optB86b-vdW predicts that a bilayer of GaSe-type GaInS2 (S-Ga-In-S from the bottom) in AbbA AbbA stacking (sites lettered from the bottom, anions in capitals) (remark: not checked against measurements) has a relative stacking energy (AbbA BccB set to zero) of 76.80 meV per unit cell, an interlayer separation measured between the facing planes of atoms of 3.688 Å and a potential step (top vacuum minus bottom vacuum) of -645.5 mV.
rev-vdW-DF2 gives a bilayer of GaSe-type In2SeTe (Te-In-In-Se from the bottom) on GaSe-type In2SeTe (Se-In-In-Te from the bottom) midway between AbbA BccB and AbbA CaaC stacking (sites lettered from the bottom, anions in capitals) (remark: not checked against measurements; sensitive to the choice of valence shells) a relative stacking energy (AbbA BccB set to zero) of 22.07 meV per unit cell and an interlayer separation measured between the facing planes of atoms of 3.437 Å.
DFT-LDA gives a bilayer of GaSe-type Ga2SeTe (Se-Ga-Ga-Te from the bottom) midway between AbbA BccB and AbbA CaaC stacking (sites lettered from the bottom, anions in capitals) (remark: not checked against measurements) a relative stacking energy (AbbA BccB set to zero) of 22.31 meV per unit cell, an interlayer separation measured between the facing planes of atoms of 3.334 Å and a potential step (top vacuum minus bottom vacuum) of 593.2 mV.
rev-vdW-DF2 gives a bilayer of GaSe-type Ga2SSe (Se-Ga-Ga-S from the bottom) on GaSe-type Ga2SSe (S-Ga-Ga-Se from the bottom) midway between AbbA BccB and AbbA CaaC stacking (sites lettered from the bottom, anions in capitals) (remark: not checked against measurements; sensitive to the choice of valence shells) a relative stacking energy (AbbA BccB set to zero) of 12.80 meV per unit cell and an interlayer separation measured between the facing planes of atoms of 3.355 Å.